formula & space group & functional & remark & formation energy [eV atom⁻¹] \\
\hline
In3GaAl2P2As4 & Pm & PET-MAD-S 1.6 (machine-learned potential) & - & -0.46 \\
WGeSi & Cmcm & PET-OMat-S (machine-learned potential) & - & -0.10 \\
Pb₂Si₃CGe₄ & Cm & optB88-vdW & - & 0.35 \\
LaSn₂Pb & P4/mmm & WC & doubtful: it includes the strain energy of another functional's geometry & -0.58 \\
HfZrS₃Se & Cm & PBE+D3(BJ) & - & -1.61 \\
HfZrBr₄Cl₄ & P2 & rVV10 & doubtful: it includes the strain energy of another functional's geometry & -1.86 \\
In₄AsP₃ & P4̄3m & DFT (r2SCAN) & doubtful: it includes the strain energy of another functional's geometry & -0.37 \\
Y₂AlGaO₆ & R3 & DFT (PBE) & doubtful: it includes the strain energy of another functional's geometry & -2.94 \\